Simulation summary

α-quartz SiO2, (0001) plane strained biaxially by +2.25%, remaining dimensions unchanged
functional: non-SCC DFTB (tight binding)
softest optical mode frequency at q = 0 (negative if unstable): 94.33 cm⁻¹

Ga2AlP2As in #156, -1% uniaxial deformation along [1-100]
functional: HSE06@PBE
computed E_g (direct): 2.326 eV